First-principles data

Crystal & System & Theory & Remark & Calculated gap between the highest occupied and lowest unoccupied states at Γ for a sheet supercell of 70 atoms [eV] \\
\hline
one HF molecule on free-standing monolayer h-BN with a divacancy & in its physisorption well & r2SCAN+rVV10 & the molecule can also react with the sheet & 1.80 \\